Within GGA-PBEsol, a (100)-oriented Ni$_{2}$Ge$_{3}$O$_{8}$ surface in C2/m (9.4 Å film) is found to have an ionization energy of 5.37 eV.
Within optB88-vdW, a (010)-oriented CdZnSeTe surface in Cc (17.2 Å film) is found to have an ionization energy of 5.58 eV.
a (100)-oriented Cs$_{2}$MgCl$_{4}$ surface in I4/mmm (12.6 Å film) was studied in MVS, where its ionization energy equals 6.15 eV.
A two-dimensional crystal of Sb$_{6}$S$_{4}$Se$_{2}$Te$_{3}$ in Cm (1 layer) was studied in LDA (remark: doubtful), where its ionization energy equals 5.24 eV.
a (100)-oriented SrSeO$_{3}$ surface in P2$_{1}$/m (4.2 Å film) was studied in HSE12, where its ionization energy equals 6.70 eV.
a (11$\bar{2}$0)-oriented Ca$_{3}$SeC$_{3}$ surface in P$\bar{6}$m2 (10.1 Å film) was studied in TASK, where its ionization energy equals 2.98 eV.
a (001)-oriented K$_{2}$Ag$_{2}$GeS$_{4}$ surface in Fddd (10.4 Å film) was studied in r²SCAN, where its ionization energy equals 5.09 eV.
A sheet of HfPt4S2Se8 in Cm (2 layers) was studied in LDA (remark: doubtful), where its ionization energy equals 5.50 eV.
Within HSE, a (100)-oriented KCO$_{2}$H surface in Cmcm (11.7 Å film) is found to have an ionization energy of 7.93 eV.
a (010)-oriented MgTe$_{2}$ surface in Pnnm (17.6 Å film) was studied in TASK, where its ionization energy equals 4.96 eV.
Within GGA-PBEsol, a (11$\bar{2}$0)-oriented ZnBi$_{2}$O$_{6}$ surface in P$\bar{3}$1m (8.2 Å film) is found to have an ionization energy of 7.67 eV.
Within LAK, the (010) surface of ZrTiO4 in P2/c (15.4 Å film) is found to have an ionization energy of 8.41 eV.
Within SG4, a two-dimensional crystal of Sb$_{2}$STe$_{2}$ in P2/m (1 layer) is found to have an ionization energy of 5.00 eV.
Within r2SCAN+D4, a sheet of In3Ga3SeTe5 in Cm (1 layer) (remark: doubtful) is found to have an ionization energy of 5.31 eV.
Within r2SCAN-L, a two-dimensional crystal of ZrSn$_{4}$S$_{2}$Se$_{8}$ in Cm (1 layer) is found to have an ionization energy of 6.03 eV.
A (010) surface slab of YAlO$_{3}$ (about 11 Å thick (on the ordered crystal's own axes), with Se for the outermost O) was studied in LDA, where its ionization energy equals 5.40 eV.
Within WC, the (11-20) surface of LaNiSb in P63/mmc (4.4 Å film) is found to have an ionization energy of 3.58 eV.
a (110)-oriented half-Heusler VRuSb surface in F$\bar{4}$3m (12.7 Å film) was studied in MVS, where its ionization energy equals 4.47 eV.
A two-dimensional crystal of Mg$_{2}$SeI$_{2}$ in P$\bar{3}$m1 (3 layers) was studied in PBEsol+D3(BJ), where its ionization energy equals 6.23 eV.
Within HSE, the (110) surface of Al2GeTe in I-42d (10.5 Å film) is found to have an ionization energy of 5.18 eV.
Within SCAN, a (100)-oriented Zn$_{2}$SiO$_{4}$ surface in I$\bar{4}$2m (11.8 Å film) is found to have an ionization energy of 8.05 eV.
A two-dimensional crystal of Sc$_{2}$CF$_{2}$ in P$\bar{3}$m1 (1 layer) was studied in HSE12s, where its ionization energy equals 5.30 eV.
Within HSE, a (010)-oriented Zr$_{2}$TiGeO$_{8}$ surface in Cmmm (10.0 Å film) is found to have an ionization energy of 7.73 eV.
Within r²SCAN, a (100)-oriented NaMgSb surface in P4/nmm (11.5 Å film) is found to have an ionization energy of 4.35 eV.
Within GGA-PBEsol, a (11$\bar{2}$0)-oriented CsGeSbBr$_{6}$ surface in P312 (10.8 Å film) is found to have an ionization energy of 6.18 eV.
Within HISS, the (010) surface of Cd5SSe2Te2 in Cm (8.8 Å film) is found to have an ionization energy of 6.34 eV.
A neutral Se monovacancy in a sheet of Bi$_{2}$S$_{2}$Se (35-atom cell) was studied in LDA, where its ionization energy equals 5.61 eV.
Within HSE03, a two-dimensional crystal of SbS$_{2}$ (remark: doubtful: the cell's symmetry or starting geometry may have kept it from a lower structure) is found to have an ionization energy of 5.15 eV.
a (100)-oriented BiAlO$_{3}$ surface in Pnma (5.4 Å film) was studied in r²SCAN, where its ionization energy equals 5.38 eV.
Within HSEsol, a two-dimensional crystal of H$_{3}$OBr in R3m (2 layers) (remark: doubtful) is found to have an ionization energy of 8.49 eV.
a (010)-oriented BaSnS$_{3}$ surface in Pnma (7.9 Å film) was studied in LDA, where its ionization energy equals 5.34 eV.
Within HISS, a (110)-oriented K$_{2}$NiF$_{6}$ surface in Fm$\bar{3}$m (11.4 Å film) is found to have an ionization energy of 11.09 eV.